DFT results

V2Ru (space group Cmcm), (001) surface, 8.4-Å-thick slab
functional: r2SCAN
average nearest-neighbor distance: 2.510 angstrom
geometric slab thickness excluding atomic radii: 6.320 angstrom
shortest nearest-neighbor distance: 2.433 angstrom

SbAlTe3 (space group P-1), (100) surface, 8.1-Å-thick slab
functional: r2SCAN
average nearest-neighbor distance: 2.676 angstrom
geometric slab thickness excluding atomic radii: 6.629 angstrom
shortest nearest-neighbor distance: 2.563 angstrom

ZnGa4Al5 (space group P2/m), (110) surface, 6.1-Å-thick slab
functional: PBEsol
average nearest-neighbor distance: 2.803 angstrom
geometric slab thickness excluding atomic radii: 4.473 angstrom
shortest nearest-neighbor distance: 2.737 angstrom

VMo4 (space group R-3m), (0001) surface, 17.9-Å-thick slab
functional: r2SCAN
average nearest-neighbor distance: 2.617 angstrom
geometric slab thickness excluding atomic radii: 16.68 angstrom
shortest nearest-neighbor distance: 2.444 angstrom

Sc2Au6In (space group C2/m), (100) surface, 8.7-Å-thick slab
functional: r2SCAN
average nearest-neighbor distance: 2.751 angstrom
geometric slab thickness excluding atomic radii: 7.581 angstrom
shortest nearest-neighbor distance: 2.671 angstrom

Ru4Ir (space group R-3m), (10-11) surface, 9.2-Å-thick slab
functional: r2SCAN
average nearest-neighbor distance: 2.588 angstrom
geometric slab thickness excluding atomic radii: 8.495 angstrom
shortest nearest-neighbor distance: 2.543 angstrom

Au2Ag7Ga2 (space group C2/m), (110) surface, 9.3-Å-thick slab
functional: PBEsol
average nearest-neighbor distance: 2.658 angstrom
geometric slab thickness excluding atomic radii: 7.962 angstrom
shortest nearest-neighbor distance: 2.607 angstrom

WSnS4 (space group C2/m), atomically thin sheet, 4 monolayers
functional: r²SCAN+D3(BJ)
average nearest-neighbor distance: 2.440 angstrom
vertical height h between the lowest and highest atoms: 21.00 angstrom
average interlayer distance d: 5.971 angstrom